Computed values

Compound	Space group	Case	Theory	Remark	Result
(101) surface of α-cristobalite SiO$_2$ with 4.9 Q³ silanols/nm²	-	band of the antisymmetric N-C stretch of CH3 bonded to N (mixed with the rock of CH3 bonded to N; 2 modes per cell) at the reacting site after the step O-SiMe3* + SiH(NMe2)3 → O-SiH(NMe2)2* + SiMe3(NMe2) (earlier: SiMe3(NMe2) binds at O-H and loses NMe2 as HNMe2), 1.6 nm² supercell	PBEsol	not checked against measurements; the product may have lower forms; rough, from few k-points	integrated IR absorption intensity per cell, summed over both in-plane polarisations 100 km/mol
dissociation of adsorbed N$_2$H$_4$ into adsorbed NH$_2$NH and H on Ru(10$\bar{1}$5) with 1.8 preadsorbed Cp ligands per nm²	-	1.69 nm² surface supercell	RPBE//rev-vdW-DF2	not checked against measurements	ΔE$_{rxn}$ (species adsorbed separately) -0.68 eV
Ga$_2$O$_3$ (amorphous)	-	O atom (bonded to 3 Ga; 3.70 Å from the defect) at an O vacancy (charge +2; the missing O was bonded to 3 Ga; nearest metals Ga at 1.9 Å, Ga at 2.1 Å, Ga at 2.4 Å, Ga at 3.5 Å and Ga at 3.5 Å)	r2SCAN	such values missed their lab check; a learned potential made the glass	C_Q (e²qQ/h) of ¹⁷O 5.69 MHz; asymmetry parameter η of the electric field gradient tensor 0.47
HZO	Pc, No. 7	H in an interstitial position paired with substitutional F on the O site, at an O site coordinated by 1 Hf and 2 Zr (mean distance 2.11 Å), magnetic moment 0 μB in charge state 0 and 1 μB in charge state -1	r2SCAN	one charge is never the lowest (negative U); from an extrapolated curve; such barriers missed their lab check, and real ones can be far lower	classical barrier for electron capture at charge state 0 (configuration-coordinate diagram) 0.14 eV; Marcus-theory energy barrier to electron capture, initial charge 0 0.15 eV
θ-Al2O3	C2/m	Hf on Al's site next to Hf on Al's site, in its lowest form at each charge	HSE06	the pair may not be bound; not checked against measurements	relaxation volume in charge state +2 with the Fermi level at the valence band maximum 22.0 Å^3; ΔV$_{rel}$ (q = +2, E$_F$ = E$_C$) 36.5 Å^3; change in formation energy per unit tensile biaxial strain in the (001) plane for charge state +2 with the Fermi level at the valence band maximum -446 meV/%; formation energy change per unit tensile strain under [100] uniaxial stress, q = +2, E$_F$ at the valence band maximum -95 meV/%
the gas-phase silylation Ta(CH3O)5 + Si2H6 → Ta(CH3O)4(SiH3) + SiH3OCH3	-	-	ωB97X-D3(BJ)	-	activation entropy at 298 K and 1 bar relative to the separated reactants on the singlet surface -193.7 J/(mol K); change in zero-point energy on going from the free reactants to the singlet transition state 8.7 kJ/mol
gaseous TeMe(NHMe)	-	name: methyl(methylamido)tellurium	binary-encounter-Bethe (BEB) theory on G0W0 levels//ωB97X-D3(BJ)	not checked against measurements	electron energy at the peak of the ionisation cross section 64 eV
non-crystalline SiOₓ of composition x = 1.5 (Si$_{44}$O$_{66}$ cell)	-	reaction Si-O + NH3 → Si-NH2 + H-O of one molecule with one Si-O bond, for one 1.63 Å Si–O bond selected for low product energy, attacked Si coordinated by 4 O, leaving O by 2 Si, Si–O–Si angle 153°	rev-vdW-DF2 on r²SCAN+rVV10 geometries	barely checked against measurements; the glass is a bond-switching model; probably about 0.2 eV too low, to judge by coupled cluster on molecules	energy of the activated complex relative to the free gas and the bare glass 0.78 eV; E$_{act}$ with respect to the molecule's most favorable state next to the bond 1.08 eV